Compound  Space group  System  Method  Remark  Result
Cu  Fm-3m, No. 225  self-supporting film (orientation (111), thickness 1.86 nm), 9 atomic layers, 300 K, current along [1-21]  r2SCAN  not checked against measurements  ballistic electrical conductance per unit transverse length 26.4 G₀/nm; ballistic electrical conductance divided by cross-section area 1.10 ×10¹⁵ S/m²; ballistic conductance per unit area relative to bulk 0.976; conductivity relative to bulk at the same constant relaxation time 0.949
Mo  Im-3m, No. 229  self-supporting film (orientation (110), thickness 2.23 nm), 10 atomic layers, 300 K, current along [001]  RPBE on rescaled r²SCAN geometries  not checked against measurements  ballistic conductance per unit width at E − E_F = -0.2 eV 36.3 G₀/nm; ballistic conductance per unit width at E − E_F = -0.1 eV 36.3 G₀/nm; ballistic conductance per unit width at E − E_F = +0.1 eV 38.7 G₀/nm; ballistic conductance per unit width at E − E_F = +0.2 eV 41.3 G₀/nm
Ir  Fm-3m, No. 225  self-supporting film (orientation (111), thickness 1.78 nm), 8 atomic layers, with 7.8 O atoms/nm² adsorbed in an ordered layer on the top face, 300 K, current along [1-21]  PBEsol on rescaled r²SCAN geometries  not checked against measurements  ballistic electrical conductance per unit transverse length 32.7 G₀/nm; ballistic electrical conductance divided by cross-section area 1.43 ×10¹⁵ S/m²; ballistic conductance per unit area relative to bulk 0.708; conductivity relative to bulk at the same constant relaxation time 0.522; ballistic conductance relative to the clean film along the same crystal direction 0.855
Rh  Fm-3m, No. 225  self-supporting film (orientation (111), thickness 1.1 nm), 5 atomic layers, with 8 O atoms/nm² adsorbed in an ordered layer on the top face, 300 K, current along [10-1]  RPBE on rescaled r²SCAN geometries  not checked against measurements; functionals differ widely on its moments  ballistic conductance per unit width at E − E_F = -0.2 eV 21.5 G₀/nm; ballistic conductance per unit width at E − E_F = -0.1 eV 23.0 G₀/nm; ballistic conductance per unit width at E − E_F = +0.1 eV 19.9 G₀/nm; ballistic conductance per unit width at E − E_F = +0.2 eV 19.0 G₀/nm
Al3Sc  Pm-3m  free-standing 0.72 nm thick (110) film, 5 atomic layers, both faces Al-terminated, 300 K, current along [1-10]  PBEsol on rescaled r²SCAN geometries  not checked against measurements  ballistic conductance per unit width at E − E_F = -0.2 eV 5.01 G₀/nm; ballistic conductance per unit width at E − E_F = -0.1 eV 5.91 G₀/nm; ballistic conductance per unit width at E − E_F = +0.1 eV 6.27 G₀/nm; ballistic conductance per unit width at E − E_F = +0.2 eV 6.13 G₀/nm
Os  P63/mmc, No. 194  self-supporting film (orientation (0001), thickness 2.38 nm), 11 atomic layers, 300 K, current along [1-100]  RPBE on rescaled r²SCAN geometries  not checked against measurements  ballistic conductance per unit width at E − E_F = -0.2 eV 38.1 G₀/nm; ballistic conductance per unit width at E − E_F = -0.1 eV 37.8 G₀/nm; ballistic conductance per unit width at E − E_F = +0.1 eV 37.6 G₀/nm; ballistic conductance per unit width at E − E_F = +0.2 eV 37.6 G₀/nm
Ru  P63/mmc, No. 194  self-supporting film (orientation (0001), thickness 0.85 nm), 4 atomic layers, 300 K, current along [1-100]  r2SCAN  not checked against measurements  ballistic electrical conductance per unit transverse length 20.0 G₀/nm; ballistic electrical conductance divided by cross-section area 1.82 ×10¹⁵ S/m²; ballistic conductance per unit area relative to bulk 1.29; conductivity relative to bulk at the same constant relaxation time 0.974
MoSi2  I4/mmm, No. 139  self-supporting film (orientation (101), thickness 1.19 nm), 12 atomic layers, both faces Si-terminated and cut 0.99 Å above the next Mo layer, 300 K, current along [010]  PBEsol + non-self-consistent spin-orbit coupling on rescaled r²SCAN geometries  not checked against measurements  ballistic conductance per unit width at E − E_F = -0.2 eV 8.38 G₀/nm; ballistic conductance per unit width at E − E_F = -0.1 eV 8.29 G₀/nm; ballistic conductance per unit width at E − E_F = +0.1 eV 6.64 G₀/nm; ballistic conductance per unit width at E − E_F = +0.2 eV 5.24 G₀/nm
CoSi  P213, No. 198  self-supporting film (orientation (100), thickness 0.66 nm), 12 atomic layers, both faces Co/Si-terminated and cut 0.87 Å above the next Co/Si layer, with 5.2 H atoms/nm² adsorbed in an ordered layer on the top face, 300 K, current along the less conductive in-plane <100> axis  PBEsol on rescaled r²SCAN geometries  not checked against measurements  ballistic electrical conductance per unit transverse length 2.94 G₀/nm; ballistic electrical conductance divided by cross-section area 0.346 ×10¹⁵ S/m²; ballistic conductance per unit area relative to bulk 4.57; conductivity relative to bulk at the same constant relaxation time 3.19; relative contribution of the majority spin channel to the total ballistic conductance 44 %
Au  Fm-3m, No. 225  self-supporting film (orientation (111), thickness 1.43 nm), 6 atomic layers, 300 K, current along [1-21]  PBEsol on rescaled r²SCAN geometries  not checked against measurements  ballistic electrical conductance per unit transverse length 15.9 G₀/nm; ballistic electrical conductance divided by cross-section area 0.869 ×10¹⁵ S/m²; ballistic conductance per unit area relative to bulk 0.984; conductivity relative to bulk at the same constant relaxation time 0.973
AlTi  P4/mmm, No. 123  self-supporting film (orientation (001), thickness 1.02 nm), indices of the four-atom cell, 5 atomic layers, both faces Al-terminated, 300 K, current along [100]  r2SCAN  not checked against measurements  ballistic electrical conductance per unit transverse length 8.46 G₀/nm; ballistic electrical conductance divided by cross-section area 0.645 ×10¹⁵ S/m²; ballistic conductance per unit area relative to bulk 0.756; conductivity relative to bulk at the same constant relaxation time 0.656
Co  Fm-3m  free-standing 1.73 nm thick (100) film, 10 atomic layers, 300 K, current along [011]  r²SCAN on rescaled PBEsol geometries  not checked against measurements  ballistic electrical conductance per unit transverse length 28.1 G₀/nm; ballistic electrical conductance divided by cross-section area 1.24 ×10¹⁵ S/m²; ballistic conductance per unit area relative to bulk 0.952; conductivity relative to bulk at the same constant relaxation time 0.904; relative contribution of the majority spin channel to the total ballistic conductance 47 %
TiSi2  Fddd, No. 70  self-supporting film (orientation (001), thickness 1.07 nm), with a the shortest axis and c the longest, 5 atomic layers, with 5.1 O atoms/nm² adsorbed in an ordered layer on the top face, 300 K, current along [100]  RPBE on rescaled r²SCAN geometries  not checked against measurements  ballistic electrical conductance per unit transverse length 6.27 G₀/nm; ballistic electrical conductance divided by cross-section area 0.452 ×10¹⁵ S/m²; ballistic conductance per unit area relative to bulk 0.683; conductivity relative to bulk at the same constant relaxation time 0.390
AlRu  Pm-3m, No. 221  self-supporting film (orientation (111), thickness 0.78 nm), 9 atomic layers, both faces Al-terminated, with 6.5 H atoms/nm² adsorbed in an ordered layer on the top face, 300 K, current along [10-1]  PBEsol on rescaled r²SCAN geometries  not checked against measurements  ballistic electrical conductance per unit transverse length 5.93 G₀/nm; ballistic electrical conductance divided by cross-section area 0.594 ×10¹⁵ S/m²; ballistic conductance per unit area relative to bulk 0.433; conductivity relative to bulk at the same constant relaxation time 0.268; ballistic conductance relative to the clean film along the same crystal direction 1.14
Ta  Im-3m, No. 229  self-supporting film (orientation (110), thickness 0.7 nm), 3 atomic layers, 300 K, current along [001]  r2SCAN  not checked against measurements  ballistic conductance per unit width at E − E_F = -0.2 eV 15.3 G₀/nm; ballistic conductance per unit width at E − E_F = -0.1 eV 15.7 G₀/nm; ballistic conductance per unit width at E − E_F = +0.1 eV 16.7 G₀/nm; ballistic conductance per unit width at E − E_F = +0.2 eV 15.6 G₀/nm
MoP  P-6m2, No. 187  self-supporting film (orientation (0001), thickness 1.43 nm), 9 atomic layers, both faces Mo-terminated, 300 K, current along [1-100]  PBEsol on rescaled r²SCAN geometries  not checked against measurements  ballistic electrical conductance per unit transverse length 11.4 G₀/nm; ballistic electrical conductance divided by cross-section area 0.623 ×10¹⁵ S/m²; ballistic conductance per unit area relative to bulk 1.00; conductivity relative to bulk at the same constant relaxation time 0.596
NiAl  Pm-3m  free-standing 1.29 nm thick (100) film, 9 atomic layers, both faces Al-terminated, with 6.1 H atoms/nm² adsorbed in an ordered layer on the top face, 300 K, current along [011]  PBEsol on rescaled r²SCAN geometries  not checked against measurements  ballistic conductance per unit width at E − E_F = -0.2 eV 15.5 G₀/nm; ballistic conductance per unit width at E − E_F = -0.1 eV 14.8 G₀/nm; ballistic conductance per unit width at E − E_F = +0.1 eV 14.5 G₀/nm; ballistic conductance per unit width at E − E_F = +0.2 eV 14.2 G₀/nm
AlIr  Pm-3m, No. 221  self-supporting film (orientation (110), thickness 1.06 nm), 5 atomic layers, with 7.9 Cl atoms/nm² adsorbed in an ordered layer on the top face, 300 K, current along [1-10]  r2SCAN  not checked against measurements; the adsorbed atoms are so close that they probably repel and overlap  ballistic electrical conductance per unit transverse length 4.79 G₀/nm; ballistic electrical conductance divided by cross-section area 0.351 ×10¹⁵ S/m²; ballistic conductance per unit area relative to bulk 1.15; conductivity relative to bulk at the same constant relaxation time 0.755; ballistic conductance relative to the clean film along the same crystal direction 0.663
ZrN  Fm-3m  free-standing 0.4 nm thick (111) film, 3 atomic layers, both faces Zr-terminated, 300 K, current along [1-21]  RPBE on rescaled r²SCAN geometries  not checked against measurements  ballistic conductance per unit width at E − E_F = -0.2 eV 6.32 G₀/nm; ballistic conductance per unit width at E − E_F = -0.1 eV 5.61 G₀/nm; ballistic conductance per unit width at E − E_F = +0.1 eV 5.69 G₀/nm; ballistic conductance per unit width at E − E_F = +0.2 eV 6.42 G₀/nm
PtSi  Pnma, No. 62  self-supporting film (orientation (010), thickness 0.18 nm), 1 atomic layer, 300 K, current along [100]  PBEsol + non-self-consistent spin-orbit coupling on rescaled r²SCAN geometries  not checked against measurements; as cut, the layer is separate chains rather than a bonded sheet; partly reconstructed from the ideal cut  ballistic electrical conductance per unit transverse length 0.961 G₀/nm; ballistic electrical conductance divided by cross-section area 0.414 ×10¹⁵ S/m²; ballistic conductance per unit area relative to bulk 0.919; conductivity relative to bulk at the same constant relaxation time 0.384
WSi2  I4/mmm, No. 139  self-supporting film (orientation (110), thickness 0.91 nm), 4 atomic layers, 300 K, current along [1-1-1]  r2SCAN  not checked against measurements  ballistic electrical conductance per unit transverse length 6.68 G₀/nm; ballistic electrical conductance divided by cross-section area 0.569 ×10¹⁵ S/m²; ballistic conductance per unit area relative to bulk 3.74; conductivity relative to bulk at the same constant relaxation time 1.96
NiSi  Pnma, No. 62  self-supporting film (orientation (010), thickness 1.34 nm), 8 atomic layers, 300 K, current along [001]  r2SCAN  not checked against measurements  ballistic electrical conductance per unit transverse length 8.50 G₀/nm; ballistic electrical conductance divided by cross-section area 0.493 ×10¹⁵ S/m²; ballistic conductance per unit area relative to bulk 0.981; conductivity relative to bulk at the same constant relaxation time 0.660
CoSi2  Fm-3m, No. 225  self-supporting film (orientation (110), thickness 0.38 nm), 2 atomic layers, 300 K, current along [1-10]  PBEsol on rescaled r²SCAN geometries  not checked against measurements  ballistic electrical conductance per unit transverse length 3.99 G₀/nm; ballistic electrical conductance divided by cross-section area 0.823 ×10¹⁵ S/m²; ballistic conductance per unit area relative to bulk 1.02; conductivity relative to bulk at the same constant relaxation time 0.665
Al2Cu  I4/mcm, No. 140  self-supporting film (orientation (101), thickness 0.75 nm), 12 atomic layers, both faces Al-terminated and cut 0.34 Å above the next Cu layer, 300 K, current along [010]  RPBE on rescaled r²SCAN geometries  not checked against measurements  ballistic electrical conductance per unit transverse length 6.54 G₀/nm; ballistic electrical conductance divided by cross-section area 0.664 ×10¹⁵ S/m²; ballistic conductance per unit area relative to bulk 0.704; conductivity relative to bulk at the same constant relaxation time 0.476
RuSi  Pm-3m  free-standing 1.77 nm thick (111) film, 21 atomic layers, both faces Si-terminated, 300 K, current along [1-21]  PBEsol on rescaled r²SCAN geometries  not checked against measurements  ballistic conductance per unit width at E − E_F = -0.2 eV 12.0 G₀/nm; ballistic conductance per unit width at E − E_F = -0.1 eV 11.1 G₀/nm; ballistic conductance per unit width at E − E_F = +0.1 eV 10.1 G₀/nm; ballistic conductance per unit width at E − E_F = +0.2 eV 8.63 G₀/nm
Pd2Si  P-62m, No. 189  self-supporting film (orientation (0001), thickness 0.9 nm), 5 atomic layers, both faces Pd/Si-terminated and cut 1.75 Å above the next Pd/Si layer, 300 K, current along [11-20]  PBEsol + non-self-consistent spin-orbit coupling on rescaled r²SCAN geometries  not checked against measurements  ballistic conductance per unit width at E − E_F = -0.2 eV 4.45 G₀/nm; ballistic conductance per unit width at E − E_F = -0.1 eV 3.39 G₀/nm; ballistic conductance per unit width at E − E_F = +0.1 eV 4.24 G₀/nm; ballistic conductance per unit width at E − E_F = +0.2 eV 4.28 G₀/nm
TiAl3  I4/mmm, No. 139  self-supporting film (orientation (001), thickness 0.64 nm), D022 structure, 3 atomic layers, both faces Al-terminated, 300 K, current along [010]  r2SCAN  not checked against measurements  ballistic conductance per unit width at E − E_F = -0.2 eV 2.83 G₀/nm; ballistic conductance per unit width at E − E_F = -0.1 eV 3.97 G₀/nm; ballistic conductance per unit width at E − E_F = +0.1 eV 6.21 G₀/nm; ballistic conductance per unit width at E − E_F = +0.2 eV 6.00 G₀/nm
RhAl  Pm-3m  free-standing 2.32 nm thick (110) film, 11 atomic layers, 300 K, current along [001]  PBEsol + non-self-consistent spin-orbit coupling on rescaled r²SCAN geometries  not checked against measurements  ballistic conductance per unit width at E − E_F = -0.2 eV 14.2 G₀/nm; ballistic conductance per unit width at E − E_F = -0.1 eV 15.1 G₀/nm; ballistic conductance per unit width at E − E_F = +0.1 eV 15.8 G₀/nm; ballistic conductance per unit width at E − E_F = +0.2 eV 16.3 G₀/nm
Pt  Fm-3m  free-standing 0.9 nm thick (111) film, 4 atomic layers, 300 K, current along [1-21]  PBEsol  not checked against measurements  ballistic electrical conductance per unit transverse length 21.3 G₀/nm; ballistic electrical conductance divided by cross-section area 1.83 ×10¹⁵ S/m²; ballistic conductance per unit area relative to bulk 0.844; conductivity relative to bulk at the same constant relaxation time 0.755